Calculations on a Ga atom (bonded to 5 O; 3.34 Å from the defect) at an O vacancy holding one H (charge +1; as H on metal; the missing O was bonded to 3 In and 1 Zn; nearest metals In at 2.1 Å, In at 2.3 Å, In at 2.4 Å, Zn at 2.4 Å and Zn at 3.0 Å) in non-crystalline InGaZnO4 with r2SCAN (remark: not checked against measurements; a learned potential made the glass; without the cell's charged background, about 0.2 eV higher per unit of positive charge; with the core hole its sign may differ) yield an initial-state Ga 1s binding-energy shift (relative to its element's mean in the defect-free film) of 0.47 eV and an initial-state Ga 1s binding-energy shift (relative to the same atom without the defect) of 0.18 eV.